Calculated properties

formula; space group; method; remark; formation enthalpy [eV atom⁻¹]
MnFe3S4; P-42m; GGA-PBEsol; -; -0.5
Ru2CoCu5; P3m1; r2SCAN+rVV10; doubtful: it includes the strain energy of another functional's geometry; 0.2
Ga4B3As7; R3; GGA-PBEsol; -; -0.1
ScSeCl; Pmmn; RPA@r2SCAN; -; -2.1
TiLa4AsTe2; P2/m, monoclinic; mBEEF; doubtful: it includes the strain energy of another functional's geometry; -1.1
Cd2SnO4; Fddd; r2SCAN+D3(BJ); -; -1.4
CoRhSr2Si2; P-4m2, tetragonal; r²SCAN; -; -0.6
BaSiH6; Fm-3m; HSE; -; -0.1
SnHgCuAgSe4; Aem2, orthorhombic; MS0; doubtful: it includes the strain energy of another functional's geometry; -0.2
CdBaO2; P4/mmm, tetragonal; r²SCAN; -; -1.8
AuCaAs; P-6m2, hexagonal; HSE; doubtful: it includes the strain energy of another functional's geometry; -0.9
ordered Mg0.5Hg0.5O; Pmmn, orthorhombic; GGA-PBEsol; -; -1.5